Calculations on the band of the torsion of CH3 bonded to C (the higher in wavenumber of 2 such; one mode per cell) at the reacting site after the step SiH3(NiPr2) → SiH3* + NiPr2* on Ru(0001) (clean) (1.0 nm² cell) with rev-vdW-DF2 (remark: such values missed their lab check in r2SCAN+rVV10; the product may have lower forms) yield a harmonic frequency of 342 cm^-1. With r2SCAN+rVV10, we obtain for the band of the C-O stretch of O bonded to C and Ir (mixed with the C-C stretch of CH bonded to two C; the higher in wavenumber of 2 such; 2 modes per cell) at the reacting site after the step Si-H* + Ir(acac)3 → Si-Ir(acac)2* + Hacac on Si(100)-(2×1) with the dangling bond of each dimer atom saturated by H (1.2 nm² cell) (remark: the product may have lower forms) a mean harmonic wavenumber weighted by IR intensity of 1566 cm^-1 and a harmonic frequency with H replaced by D of 1548 cm^-1.